DFT results

r2SCAN meta-GGA run on erbium-doped tetragonal ZrO2 (space group P42/nmc) with Er on 18.8% of its cation sites and compensating vacancies on 4.69% of its O sites, fully relaxed Zr26Er6O61 supercell, one special quasi-random structure (remark: not checked against measurements; the tetragonal cell has distorted in this method; nearer to cubic than to tetragonal) finished: smallest pseudocubic lattice constant = 5.153 Å, intermediate pseudocubic lattice constant = 5.154 Å, longest pseudocubic lattice constant = 5.159 Å
r2SCAN meta-GGA run on InGaZnO4 (amorphous, low density, 5.53 g/cm³), O atom (bonded to 3 In; 3.26 Å from the defect) at an O vacancy holding one H (charge +1; as H on metal; the missing O was bonded to 4 In; nearest metals In at 2.2 Å, In at 2.3 Å, In at 2.5 Å, In at 2.5 Å and Ga at 3.5 Å) (remark: not checked against measurements; a learned potential made the glass; without the cell's charged background, about 0.2 eV higher per unit of positive charge; with the core hole its sign may differ) finished: O 1s BE shift (initial state only) vs. mean O BE of the defect-free film = -0.15 eV, initial-state O 1s core-level shift (CLS) from the same atom's binding energy in the pristine structure = 0.14 eV